Simulation summary

* Co_Ru substitutional defect at the coincidence-site interface of RuAl(110) and Ta-terminated WC-structured TaN(0001), most stable site, solute coverage 1 atom per 1.51 nm², 6:10 coincidence cell, 24.7° rotation, TaN strained 1.6% and -0.5%: r2SCAN (remark: an idealized interface, with no sites tried inside the TaN) shortest Co-Al distance from the solute 2.37 angstrom, shortest Co-Ru distance from the solute 2.82 angstrom, Bader charge of the Co solute -1.41 e, magnetic moment of the Co solute (Hirshfeld) 0.47 μ_B, Co solute Voronoi volume 12.7 Å3